compound & symmetry & case & theory & remark & result \\
\hline
gamma-AlTi & P4/mmm & - & r2SCAN + Boltzmann transport & this method missed its lab check & a-axis phonon-limited resistivity at 673 K 34.6 μΩ-cm; ρ$_{ph}$ along the c axis at 673 K 61.1 μΩ-cm; orientationally averaged phonon-limited resistivity at 673 K 40.5 μΩ-cm \\
gaseous MoHCl & - & name: chlorohydridomolybdenum & binary-encounter-Bethe (BEB) theory on Hartree-Fock orbitals with an ωB97M-V threshold & not checked against measurements; Hartree-Fock's electronic state may differ from DFT's & total ionisation cross section σ$_{ion}$ for 10 eV electrons 0.136 Å²; total ionisation cross section σ$_{ion}$ for 12 eV electrons 0.528 Å²; total ionisation cross section σ$_{ion}$ for 15 eV electrons 2.04 Å²; total ionisation cross section σ$_{ion}$ for 20 eV electrons 4.36 Å²; total ionisation cross section σ$_{ion}$ for 30 eV electrons 7.00 Å²; total ionisation cross section σ$_{ion}$ for 50 eV electrons 8.80 Å² \\
gas-phase dissociative ionization e⁻ + AgCp → Ag⁺ + Cp + 2 e⁻ & - & - & r2SCAN-D4//ωB97X-D3(BJ) & not checked against measurements & thermochemical onset at 0 K 9.25 eV \\
monoclinic HfO2 & P21/c & Sn on Hf's site next to interstitial H, charge 0, spin 1/2, about C1 symmetry, nucleus: O with 1 H at 0.97 Å, 2 Hf at 2.14 to 2.24 Å and 1 Sn at 2.29 Å, 2.29 Å from the atom with the most spin & r2SCAN on HSE06 geometries & this charge is never the stable one & ¹⁷O quadrupolar coupling constant C$_Q$ -6.48 MHz; N↑ − N↓ in the atom's Voronoi cell 0.061 electrons \\
α-Al$_2$O$_3$ & R$\bar{3}$c & substitutional phosphorus on the oxygen site (P$_{\mathrm{O}}$), charge-neutral paramagnetic centers with 1 unpaired electron, N$_{def}$ = 1×10^20 cm^-3 & PBEsol (partly with r2SCAN force constants) + T-matrix and Boltzmann transport & the same calculation in r2SCAN missed its lab check; leaves out scattering by the defect's spin or reorientation & phonon thermal conductivity normal to the c-axis at room temperature 27.5 W/(m·K); κ$_L$ ∥ c at room temperature 27.4 W/(m·K) \\
GaN & P63mc & wurtzite structure, in shear on (10-11) along [-12-10], other stresses relaxed & r2SCAN & - & change in volume when sheared to 21% strain -1.2 %; change in volume when sheared to 24.5% strain -1.7 %; change in volume when sheared to 28% strain -2.2 %; change in volume when sheared to 31.5% strain -3.0 %; change in volume when sheared to 33.2% strain -3.4 %; change in volume when sheared to 35% strain -4.1 % \\
AlMe2Cl adsorbed on bare CoSi2(111), ending in a Si-Co-Si trilayer & - & undissociated, 0.91 molecules/nm² & vdW-DF2 & not checked against measurements; at best metastable, as a reacted form is lower in r2SCAN+rVV10 & energy of adsorption from one-half of an isolated [(CH3)2AlCl]2 molecule 0.13 eV \\
bare Ir(111) & - & N atom (bonded to 2 C and Ta; N-C 1.45 to 1.47 Å, N-Ta 2.06 Å) of intact adsorbed Ta(NMe2)5, coverage 0.98 per nm² & PBEsol ΔSCF on r2SCAN+rVV10 geometries & not checked against measurements; partly dissociated, with a bond stretched by over 18% & core-level N 1s binding-energy shift (relative to N bonded to 2 C and Ta in gaseous Ta(NMe2)5, 1.44, 1.45 and 2.03 Å from its heavy neighbours, after adding the adsorbate-free surface's work function) 0.66 eV \\
Si & - & titanium substitutional (Ti$_{\mathrm{Si}}$), minimum-energy configuration at every charge state & r2SCAN & - & relaxation volume ΔV$_{rel}$ of the 0 charge state 9.3 Å3; dE_f/dε for biaxial strain in the (001) plane, tension positive, q = 0 -71 meV/%; strain derivative of the defect formation energy under uniaxial tension along [110], charge state 0 -33 meV/% \\
gas-phase ligand exchange between MoF6 and AlCl3 to form MoClF5 and AlCl2F & - & - & ωB97M-V//ωB97X-D3(BJ) (ωB97X-V for some structures) & - & κ$_{Eck}$ at 100 °C for the highest-lying TS 1; κ$_{Eck}$ at 200 °C for the highest-lying TS 1; κ$_{Eck}$ at 300 °C for the highest-lying TS 1; κ$_{Eck}$ at 400 °C for the highest-lying TS 1 \\
Al(CH$_3$)$_2$I(a) → Al(CH$_3$)I(a) + CH$_3$(a) on the copper (111) surface & - & - & optB88-vdW//rev-vdW-DF2 & the same calculation in rev-vdW-DF2 missed its lab check & intrinsic activation energy of the surface step, from the adsorbed reactant 0.73 eV; saddle-point energy with respect to the gaseous reactant -0.94 eV \\
hydroxylated ($\bar{1}$11) surface of monoclinic ZrO$_2$ with 4.5 bridging OH groups per nm² & - & N atom (in C6H17N2OZr; bonded to 2 C and Zr) of the adsorbed product of the step O-Zr(NEtMe)3* + H2O → O-Zr(NEtMe)2(OH)* + HNEtMe (earlier: Zr(NEtMe)4 binds at O-H and loses NEtMe as HNEtMe), coverage = 0.75/nm2 & HSE06 ΔSCF on r2SCAN+rVV10 geometries & its lab check passed, but had no case like this; the product may have lower forms & N 1s BE (vs. E$_{vac}$ of the adsorbate-free surface, one-point calibration to experiment) 402.39 eV \\
amorphous In-Ga-Zn-O (In:Ga:Zn = 1:1:2) & - & O atom (bonded to 2 In and 2 Zn at 1.96 to 2.29 Å), melt-quench model no. 5, without defects & r2SCAN & such values missed their lab check; a learned potential made the glass & oxygen-17 quadrupolar coupling C_Q 1.36 MHz; asymmetry η$_Q$ of the quadrupole coupling tensor 0.83 \\
the gas-phase ligand exchange ZrF4 + Zn(C2H5)2 → Zr(C2H5)F3 + Zn(C2H5)F & - & - & r2SCAN-D4//ωB97X-D3(BJ) & not checked against measurements & heat of reaction ΔH at 298 K 101.9 kJ/mol \\
La-doped anatase TiO$_2$ with 2 La substituting for Ti and 1 oxygen vacancy per 16 formula units & - & most favorable arrangement found, cell and ions relaxed, space group Pm, axes referred to ideal anatase, a ≤ b & LDA & not checked against measurements; the anatase cell is partly reconstructed; an anion lies between two sites, so this means little; functionals give different space groups; includes local shifts around the defects & mean polar off-centring of titanium along the a axis 0.000 Å; average polar displacement of Ti along b 0.014 Å; average Ti polar off-centering along c 0.037 Å \\
bare amorphous InGaZnO4 & - & N atom (bonded to 2 C and Zr, and to Ga of the surface) of intact adsorbed ZrCp(NMe2)3, coverage 0.86 per nm² & HSE06 ΔSCF on r2SCAN+rVV10 geometries & its lab check passed, but had no case like this; one small patch, and a learned potential made the glass; at best metastable, as a reacted form is lower & N 1s BE (vs. E$_{vac}$ of the adsorbate-free surface, one-point calibration to experiment) 404.16 eV \\
aqueous cleavage of the Ge-Si bond of GeH-Si at a corner of a ten-atom cage cut from silicon and capped with H, as on a (111) face, with Si elsewhere (a cluster model of SiGe) by OH⁻ & - & explicit solvation by 3 extra waters, 1 molar etchant, direct channel, not via an adduct & PBE0-D3(BJ)/SMD//B3LYP-D4 & this method missed its lab check; no saddle was found, so a constrained structure stands in for it & Gibbs free energy ΔG of transition state 1 (where Ge–O forms, Ge–Si breaks and H is transferred) relative to the reactants at infinite separation at 25 °C 130.9 kJ/mol \\
short-circuited Rh(111)/wurtzite AlN(0001)/Rh(111) capacitor & - & monodomain ferroelectric 8 cation layers thick, fcc Rh constrained to its in-plane lattice, abrupt interfaces & RPBE on r2SCAN+rVV10 geometries & not checked against measurements & through-thickness electric field in the film (positive along P, negative against it) -0.3 MV/cm \\
β-Si$_3$N$_4$(0001) functionalized with NH$_2$ at 6.0/nm² and NH at 6.0/nm² & - & band of the Si-N stretch of NH2 bonded to Si (mixed with the motion of the slab's own bonds; skeletal bend at Si bonded to four N; 9 modes per cell), 1.5 nm² supercell & r2SCAN+rVV10 & not checked against measurements & infrared intensity I$_⊥$ (per cell, field perpendicular to the surface plane) 200 km/mol \\
gas-phase dissociative ionization e⁻ + GeH2(OMe2) → GeH(OMe2) + H⁺ + 2 e⁻ & - & - & PBE0-D3(BJ)//ωB97X-D3(BJ) & not checked against measurements & thermochemical onset at 0 K 16.52 eV \\
fourth transition state in the aqueous cleavage of the Zr-O bond of Zr(OH)3-OSi(OH)3 (a cluster model of a silicate of Zr) by HF2⁻ & - & 3 further explicit waters, etchant at 1 mol/L, a path on which the metal first binds the new group; at this point: Zr-O breaks & ωB97M-V/SMD//B3LYP-D4 & - & Zr–O(leaving group) Wiberg bond index 0.06; q$_{IAO}$(central Zr) 1.83 e; IAO partial charge of the leaving oxygen atom -0.90 e \\
Mo(110)-(2×1)-O (θ = 1/2, 3-fold hollow sites) & - & surface O atom (bonded to 3 Mo, and to Hf of the adsorbate; 0.2 Å above the adsorbate-free surface's top heavy atom; one of 2 alike) beside intact adsorbed HfCp(NMe2)3, coverage = 0.89/nm2 & PBEsol ΔSCF on r2SCAN+rVV10 geometries & its lab check passed, but had no case like this; at best metastable, as a reacted form is lower & O 1s core-level binding energy relative to E$_F$ (calibrated against one experimental peak) 530.70 eV \\
fcc Cu(111) / 4 atomic planes of fcc Rh(111) / fcc Cu(111) junction & - & bottom electrode first and aligned with the top one, up to 3.9% strain, close-packed rows parallel & r2SCAN & an idealized interface & net Bader charge of the lower Cu normalized to interface area 1.4 e/nm²; Bader charge per area on the Rh (positive = electron loss) -2.9 e/nm²; net Bader charge per unit area of the upper Cu 1.4 e/nm² \\
H2O/2OH defect from one additional water molecule in amorphous In-Ga-Zn-O (cation composition 2:1:2) & - & at a site beside a void where it rests at charge 0 as two hydroxyls, with O bonded to In at 2.19 Å, Zn at 2.24 Å, In at 2.28 Å, and O bonded to Zn at 2.07 Å, Zn at 2.15 Å, In at 2.23 Å, Fermi level at the conduction band minimum, against water vapour & r2SCAN & a learned potential made the glass; not checked against measurements, and a related check on crystals missed; without dispersion; one site in one model & formation energy of the defect in the 0 charge state -0.94 eV \\
the gas-phase dissociation VCl4 → VCl3 + Cl & - & - & PBE0-D3(BJ)//ωB97X-D3(BJ) & not checked against measurements & bond dissociation energy at 0 K 3.02 eV \\
SiOCN (amorphous, 11 at% H, model formula Si$_{40}$O$_{40}$N$_{18}$C$_{10}$H$_{14}$) & - & reaction Si-N + H2 → Si-H + H-N of one molecule with one Si-N bond, mean value for 3 representative bonds & PBE0-D3(BJ) on r2SCAN+rVV10 geometries & the same calculation in r2SCAN+rVV10 missed its lab check on reaction energies; the glass is a bond-switching model; at some sites the attacked bond doesn't fully break & net reaction energy E$_{rxn}$ (reference: molecule in vacuum and empty glass matrix, negative values favorable) 1.59 eV \\
AuGa & Pnma & r2SCAN structure, axes b < a < c & r2SCAN with spin–orbit coupling & - & ρ₀λ product along a (constant mean free path approximation) 9.63 ×10⁻¹⁶ Ω m²; ρλ along the b axis at constant λ 15.4 ×10⁻¹⁶ Ω m²; resistivity–mean free path product for transport along c, constant-λ approximation 19.7 ×10⁻¹⁶ Ω m²; resistivity scaling figure of merit ρλ (constant-λ approximation, from orientation-averaged σ) 13.7 ×10⁻¹⁶ Ω m² \\
CH$_2$* → CH* + H* on the Si-terminated tetragonal WSi$_2$(112) surface & - & - & RPBE//rev-vdW-DF2 & the surface itself rearranges & intrinsic activation energy of the surface step, from the adsorbed reactant 0.82 eV \\
gaseous tris(dimethylamido)aluminium dimer ([Al(NMe2)3]2) & - & Al atom (bonded to 4 N; one of 2 alike), isolated molecule & PBEsol ΔSCF on r2SCAN+rVV10 geometries & its lab check passed, but lacked some of these elements; its calibration, in a metal, may not carry over & Al 2p3/2 photoelectron peak position on a vacuum-referenced binding-energy scale calibrated with one experimental line 78.22 eV \\
carbon-doped oxide (SiCOH) with two CH3 for every three Si (amorphous Si$_{27}$C$_{18}$O$_{45}$H$_{54}$ model) & - & reaction Si-O + HBr → Si-Br + H-O of one molecule with one Si-O bond, at one 1.62 Å bond picked as typical, with the attacked Si bonded to 3 O and 1 C, and the leaving O to 2 Si at an angle of 150° to the bond, before the molecule comes & r2SCAN+rVV10 & the glass is a bond-switching model & Bader atomic charge Q of the attacked silicon centre 3.16 e; atoms-in-molecules (AIM) net charge of the leaving oxygen -1.64 e \\
gas-phase ligand exchange Rh(acac)(cod) + Si2H6 → RhH(cod) + CH3C(O)CHC(CH3)OSiH2SiH3 & - & acac: acetylacetonate, cod: 1,5-cyclooctadiene & ωB97X-D3(BJ) & - & ΔS$_r$(T = 298 K, P = 1 bar) 40.3 J/(mol K); ΔZPE of reaction 0.1 kJ/mol \\
rhombohedral InGaZnO$_4$ (R3m) with F substituting for 2.78% of the O (1.4×10²¹ dopants per cm³) & - & crystal with Ga and Zn in separate layers, periodic array of neutral dopants, site beside 1 Ga and 3 Zn, at the undoped r2SCAN lattice, site symmetry m, no spin-orbit coupling & r2SCAN & the same calculation in HSE06 missed its lab check; another form is close in energy, and other methods may prefer it & absorption-edge blueshift of the pristine host in the rigid-band approximation (RBA) at equivalent electron doping 1.350 eV; optical effective mass of the undoped host in the rigid-band approximation at the same electron concentration 0.467 m_e; unscreened plasmon energy of the undoped host at matched electron density in the rigid-band approximation (RBA) 2.01 eV \\